r2SCAN+rVV10 predicts that NaSr2PuTe4 (#10) has a mean electron mass of 13.00 electron masses.
r2SCAN predicts that Fr2TlEuF6 (#225) has a mean electron mass of 15.00 electron masses.
r2SCAN+U predicts that Tl2UCl6 (C2/m) has a mean electron mass of 29.00 electron masses.
r2SCAN+U+rVV10 predicts that GdCrI6 (#5) has a mean electron mass of 2.20 electron masses.
r2SCAN+U gives Sr3CaV4O12 (#10) a mean electron mass of 0.73 electron masses.
r2SCAN predicts that Sr(N3)Cl (#11) has a mean electron mass of 1.20 electron masses.
r2SCAN predicts that Na3Tl(PO4)2 (C2/m) has a mean electron mass of 0.81 electron masses.
r2SCAN predicts that BaAgW2O8 (#2) has a mean electron mass of 3.50 electron masses.